HSE06-D3(BJ)//r2SCAN+rVV10 predicts that the reaction O-SiHMe2* + O3 → O-SiHMe(OOOMe)* (oxidant's insertion; following O-H* + SiH2Me2 → O-SiHMe2* + H2; the grafted Si is bonded to one O of the surface) on α-cristobalite SiO2(101) with 4.9 single silanols per nm² (1.63 nm² cell) (remark: not checked against measurements; a lower path may exist; a spin crossing wasn't calculated; one determinant describes ozone poorly; other bonds change too) has a ΔE‡ (from the adsorbed state) of 1.13 eV, a TS energy vs. separated reactants of 0.86 eV, an energy barrier of the reverse step of 3.89 eV and a max(Ej − Ei) over all states i and later states j of the reaction path of 1.13 eV.